Simulation summary

| formula | space group | functional | result |
|---|---|---|---|
| Sc3SeTe | P21/m | r2SCAN meta-GGA | free-carrier plasma frequency 1.46 eV; root mean square (RMS) electron velocity on the Fermi surface 1.76 ×10⁵ m/s; ρλ 43.8 ×10⁻¹⁶ Ω m²; minimum plasma frequency 1.08 eV; Drude plasma energy (maximum over directions) 1.69 eV; ρ0λ along the best axis 33.8 ×10⁻¹⁶ Ω m² |
| Ag2GeMnS4 | I-42m | HSE06 hybrid DFT | computed band gap Eg 1.94 eV |